First-principles data

Calculations on Ag2Li3Cl4Br (space group No. 160) with MACE-MPA-0 (machine-learned potential) yield a formation energy of -1.3 eV/atom.
With vdW-DF-C09, we obtain for Cd3Sn5S8 (space group No. 42) a formation energy of -0.5 eV/atom.